First-principles data

Crystal  Case  Method  Remark  Result
one K atom on free-standing pristine graphene  -  HSE06+rVV10 on r2SCAN+rVV10 geometries  the same calculation in r2SCAN+rVV10 missed its lab check  binding strength at the deepest site, measured from the isolated atom (positive if bound) 1.33 eV; energy at the top of the pass-through barrier, relative to the atom far from the sheet 15.57 eV
standard-density a-SiO2 network prepared by the bond-switch technique  reaction Si-O + HF → Si-F + H-O of one molecule with one Si-O bond, single typical site: bond length 1.62 Å, Si under attack with 4 O neighbors, departing O with 2 Si neighbors and a bond angle of 157°  r2SCAN on r2SCAN+rVV10 geometries  the same calculation in r2SCAN+rVV10 missed its lab check on reaction energies; the glass is a bond-switching model  ΔE_rxn (vs. free molecule + empty glass, negative = favourable) 0.26 eV
isolated neutral Ge–Cd diatomic system  lowest state found, E(AB) − E(A) − E(B)  scalar-relativistic PBE0  not checked against measurements  interatomic potential at 0.8 Å 444.5 eV; interatomic potential at 0.9 Å 281.0 eV; interatomic potential at 1 Å 175.4 eV; interatomic potential at 1.1 Å 109.4 eV; interatomic potential at 1.2 Å 68.87 eV; interatomic potential at 1.3 Å 43.96 eV
a shorted capacitor of wurtzite GaN (0001) between W-ended WN(0001) electrodes  8 cation planes thick, NiAs-type WN strained to fit the film, single domain  LDA on r2SCAN+rVV10 geometries  not checked against measurements; an interface reacted; carriers spilled into the film in r2SCAN+rVV10, so barriers and fields reflect a pinned band edge, not the interface  Ez in the film (+z along the out-of-plane polarization) 2.9 MV/cm
clean Si(001)-2×1 at an in-plane strain of −1.5%  reaction N (adatom) + Si (top layer) → N (top layer) + Si (adatom) (an adatom's exchange into the top layer), 2.29 nm² supercell  transition-state theory on RPBE//r2SCAN+rVV10  not checked against measurements  log10 of the rate coefficient for crossing the barrier, in s⁻¹, at 400 °C 6.9; log10 of the rate coefficient for crossing the barrier, in s⁻¹, at 600 °C 8.3; log10 of the rate coefficient for crossing the barrier, in s⁻¹, at 800 °C 9.2; log10 of the rate coefficient for crossing the barrier, in s⁻¹, at 1000 °C 9.8
wurtzite AlN  substitutional oxygen on the nitrogen site (O_N), 1×10²⁰ cm⁻³ defects in the -1 charge state, O displaced from the lattice site on relaxation, without phonon–carrier scattering  HSE06 (partly with r2SCAN force constants) + T-matrix and Boltzmann transport  the same calculation in r2SCAN missed its lab check on dopants that give free carriers  mode-averaged phonon scattering rate at 2 THz due solely to defect-induced mass disorder 0.00062 ns⁻¹; mode-averaged phonon scattering rate at 3 THz due solely to defect-induced mass disorder 0.0031 ns⁻¹; mode-averaged phonon scattering rate at 4 THz due solely to defect-induced mass disorder 0.010 ns⁻¹; mode-averaged phonon scattering rate at 6 THz due solely to defect-induced mass disorder 0.059 ns⁻¹; mode-averaged phonon scattering rate at 8 THz due solely to defect-induced mass disorder 0.27 ns⁻¹; mode-averaged phonon scattering rate at 12 THz due solely to defect-induced mass disorder 0.16 ns⁻¹
ZnO (P63mc) with In on 1.39% of the Zn sites (5.9×10²⁰ cm⁻³)  periodic array of neutral dopants, at the undoped r2SCAN lattice, no spin-orbit coupling  LAK on r2SCAN geometries  not checked against measurements  Fermi energy measured from the bottom of the conduction band in the dopant-free host with as many added electrons and a uniform neutralizing background 0.836 eV
a-InGaZnO4 at a low density of 5.24 g/cm³  O atom (of a hydroxyl; neighbours Zn at 2.12 Å (which has 4 O), In at 2.29 Å (5 O), In at 2.60 Å (6 O); H at 0.986 Å; 0.99 Å from the defect) at interstitial H (charge +1; as a hydroxyl; nearest metals Zn at 2.6 Å, Zn at 2.6 Å, In at 2.8 Å, In at 2.9 Å and Ga at 3.2 Å)  r2SCAN ΔSCF  a learned potential made the glass; without the cell's charged background, about 0.2 eV higher per unit of positive charge  core-electron binding energy shift ΔCEBE of O 1s from the O mean in the defect-free film 0.50 eV